formula, space group, theory, incompressibility [GPa]
trigonal Ta₂NbCr₃N₆, P31m, PET-OMat-S (machine-learned potential), 195
cubic ordered PbSe₀.₂₅S₀.₇₅, Pm-3m, PET-OMAD-S (machine-learned potential), 53